At the r²SCAN+rVV10 level, Na2CaHgSb2 [#26] shows an average volume of sodium atoms by Bader partitioning of 10.6 Å^3, an average volume of calcium atoms by Bader partitioning of 15.4 Å^3, an average volume of mercury atoms by Bader partitioning of 30.4 Å^3 and an average volume of antimony atoms by Bader partitioning of 48.5 Å^3.
According to r²SCAN+rVV10, C5H3CuN5O2 [#15] has an average volume of copper atoms by Bader partitioning of 9.3 Å^3, an average volume of carbon atoms by Bader partitioning of 8.3 Å^3, an average volume of oxygen atoms by Bader partitioning of 16.9 Å^3, an average volume of nitrogen atoms by Bader partitioning of 13.6 Å^3 and an average volume of hydrogen atoms by Bader partitioning of 5.6 Å^3.
At the DFT-r2SCAN level, Hf2Ga3Al3 [#47] shows an average volume of hafnium atoms by Bader partitioning of 15.7 Å^3, an average volume of gallium atoms by Bader partitioning of 19.2 Å^3 and an average volume of aluminum atoms by Bader partitioning of 14.8 Å^3.
At the DFT-r2SCAN level, Au5ZnBi [#123] shows an average volume of gold atoms by Bader partitioning of 20.3 Å^3, an average volume of zinc atoms by Bader partitioning of 11.4 Å^3 and an average volume of bismuth atoms by Bader partitioning of 26.8 Å^3.
According to DFT-r2SCAN, NaBiMoO4(SO4) [I-4] has an average volume of sodium atoms by Bader partitioning of 8.5 Å^3, an average volume of bismuth atoms by Bader partitioning of 16.8 Å^3, an average volume of molybdenum atoms by Bader partitioning of 9.9 Å^3, an average volume of sulfur atoms by Bader partitioning of 3.3 Å^3 and an average volume of oxygen atoms by Bader partitioning of 14.1 Å^3.
According to DFT-r2SCAN, Sr2Rh3ZnSb4 [#115] has an average volume of strontium atoms by Bader partitioning of 19.1 Å^3, an average volume of rhodium atoms by Bader partitioning of 22.7 Å^3, an average volume of zinc atoms by Bader partitioning of 16.6 Å^3 and an average volume of antimony atoms by Bader partitioning of 25.8 Å^3.
At the DFT-r2SCAN level, Rh4Sn3Si [#6] shows an average volume of rhodium atoms by Bader partitioning of 18.6 Å^3, an average volume of tin atoms by Bader partitioning of 17.9 Å^3 and an average volume of silicon atoms by Bader partitioning of 12.9 Å^3.
According to DFT-r2SCAN, Rh2AuGe4 [#166] has an average volume of rhodium atoms by Bader partitioning of 17.6 Å^3, an average volume of gold atoms by Bader partitioning of 21.9 Å^3 and an average volume of germanium atoms by Bader partitioning of 15.9 Å^3.